First-principles data

crystal	symmetry	functional	result
Y2Rh3PtGe4	P-4m2, no. 115	r²SCAN	Rh–Ge nearest-neighbor distance 2.39 Å; Pt–Ge nearest-neighbor distance 2.51 Å; Y–Rh nearest-neighbor distance 3.16 Å
AgCu2F5	Cmcm	r²SCAN	Cu–F nearest-neighbor distance 1.89 Å; Ag–F nearest-neighbor distance 2.36 Å
Sc2ZrZn2	P4/mbm, no. 127	r²SCAN	nearest-neighbour Zn–Zn distance 2.71 Å; Sc–Zn nearest-neighbor distance 2.77 Å; Zr–Zn nearest-neighbor distance 3.06 Å
Ruddlesden-Popper Sr3Co2O7	-	r2SCAN+U	Co–O nearest-neighbor distance 1.87 Å; Sr–O nearest-neighbor distance 2.52 Å
MgCu14Ga	Amm2	r²SCAN	nearest-neighbour Cu–Cu distance 2.50 Å; Cu–Ga nearest-neighbor distance 2.53 Å; Mg–Cu nearest-neighbor distance 2.55 Å
Co3NiP4	Pm, no. 6	r²SCAN	Co–P nearest-neighbor distance 2.17 Å; Ni–P nearest-neighbor distance 2.22 Å
In3UBr2Cl6	C2/m, no. 12	r2SCAN+U	In–Br nearest-neighbor distance 2.59 Å; In–Cl nearest-neighbor distance 2.65 Å; U–Cl nearest-neighbor distance 2.72 Å
V5MnSi2	P-4m2, no. 115	r²SCAN	nearest-neighbour V–V distance 2.30 Å; V–Mn nearest-neighbor distance 2.32 Å; V–Si nearest-neighbor distance 2.58 Å
RbFeZrS3	Cmcm, no. 63	r²SCAN	Fe–S nearest-neighbor distance 2.29 Å; Zr–S nearest-neighbor distance 2.61 Å; Rb–S nearest-neighbor distance 3.29 Å
Ba3U4N9	R-3m, no. 166	r²SCAN	U–N nearest-neighbor distance 2.18 Å; Ba–N nearest-neighbor distance 2.86 Å
Ti3Pd5	Cmmm, no. 65	r²SCAN	Ti–Pd nearest-neighbor distance 2.68 Å
Y2Pt2Ge	C2/c, no. 15	r²SCAN	Pt–Ge nearest-neighbor distance 2.61 Å; Y–Pt nearest-neighbor distance 2.99 Å
Nb3V3Ir2	Pmm2, no. 25	r²SCAN	Nb–V nearest-neighbor distance 2.45 Å; nearest-neighbour V–V distance 2.46 Å; nearest-neighbour Nb–Nb distance 2.49 Å; V–Ir nearest-neighbor distance 2.73 Å; Nb–Ir nearest-neighbor distance 2.75 Å
Y3AsO6	Cmc21, no. 36	r²SCAN	As–O nearest-neighbor distance 1.79 Å; Y–O nearest-neighbor distance 2.14 Å
NaNpWO4(SO4)	C2, no. 5	r2SCAN+U	S–O nearest-neighbor distance 1.49 Å; W–O nearest-neighbor distance 1.78 Å; Np–O nearest-neighbor distance 2.40 Å; Na–O nearest-neighbor distance 2.45 Å
Li4Pa3PuSe8	R-3m, no. 166	r²SCAN	Li–Se nearest-neighbor distance 2.79 Å; Pa–Se nearest-neighbor distance 2.90 Å; Pu–Se nearest-neighbor distance 2.94 Å